Formula; Space group; System; Theory; Remark; Formation energy [eV]
RbZn4As3; P4/mmm; neutral H interstitial, 32-atom cell, from the pure elements; WC; doubtful: it includes the strain energy of another functional's geometry; 0.71
FeB-type TiSi; -; neutral H_{i}, supercell size: 32 atoms, chemical potential limit: Si-rich; r²SCAN; -; 0.23